Simulation summary

Within r2SCAN meta-GGA, AuLuSi(112̄0) surface (P6̄m2) (4.3 Å thick film) (remark: doubtful) is found to have a density of states within about 0.2 eV of the Fermi level of 0.782 states/eV per atom.
Within r2SCAN meta-GGA, the (100) surface of W5Cr (C2/m) (9.3 Å film) is found to have a density of states within about 0.2 eV of the Fermi level of 0.652 states/eV per atom.
Within r2SCAN meta-GGA, CsCl-type NpAs(110) surface (Pm3̄m) (7.3 Å thick film) is found to have a density of states within about 0.2 eV of the Fermi level of 0.831 states/eV per atom, a spin polarisation near the Fermi level of 85.15 % and a largest spin moment on one atom of 4.002 μB.
Within DFT-LDA, Sn₂AgNi₃Sb(010) surface (Cm) (8.2 Å thick film) is found to have a density of states within about 0.2 eV of the Fermi level of 0.679 states/eV per atom.
Al₂NiRu₂Nb(010) surface (Amm2) (8.4 Å thick film) was studied in DFT-LDA, where its density of states within about 0.2 eV of the Fermi level equals 0.630 states/eV per atom.
PdTiP(001) surface (Pnma) (14.6 Å thick film) was studied in DFT (PBEsol), where its density of states within about 0.2 eV of the Fermi level equals 0.892 states/eV per atom.
The (110) surface of IrRhZnAl (F-43m) (10.5 Å film) was studied in DFT (PBEsol), where its density of states within about 0.2 eV of the Fermi level equals 0.412 states/eV per atom.
Within r2SCAN meta-GGA, NiSc₃C₄(100) surface (Immm) (8.5 Å thick film) is found to have a density of states within about 0.2 eV of the Fermi level of 0.414 states/eV per atom.
Within r2SCAN meta-GGA, Sn₂Sc₆N(111) surface (Fm3̄m) (20.5 Å thick film) is found to have a density of states within about 0.2 eV of the Fermi level of 1.125 states/eV per atom.
ZnSr₄(001) surface (I4/m) (8.0 Å thick film) was studied in vdW-DF3-opt1, where its density of states within about 0.2 eV of the Fermi level equals 1.385 states/eV per atom.
Within HSEsol, a (101̄0)-cut slab of SrBa (~11 Å thick) is found to have a density of states within about 0.2 eV of the Fermi level of 1.253 states/eV per atom.
Within vdW-DF-C09, RuY₂F₂(100) surface (I4/mmm) (3.5 Å thick film) is found to have a density of states within about 0.2 eV of the Fermi level of 0.215 states/eV per atom.
Within DFT (PBEsol), Cu₂NpGe₂ (I4/mmm) is found to have a density of states within about 0.2 eV of the Fermi level of 1.585 states/eV per atom, a spin polarisation near the Fermi level of 85.17 % and a largest spin moment on one atom of 3.561 μB. Experimentally, it has an ordered moment of 1.2 μB (ThCr2Si2 type, for Np).
Within SG4, a sheet of Mo2SeTe3 (Pm) (3 layers) is found to have a density of states within about 0.2 eV of the Fermi level of 0.299 states/eV per atom.
Within rMS-RPBEl, MoNbO₄ (I4̄m2) is found to have a density of states within about 0.2 eV of the Fermi level of 0.263 states/eV per atom.
A (112̄0)-cut slab of GaNi₂Y (~12 Å thick, indexed on the ordered crystal's axes, outermost Ga replaced by In) was studied in r2SCAN meta-GGA, where its density of states within about 0.2 eV of the Fermi level equals 0.672 states/eV per atom.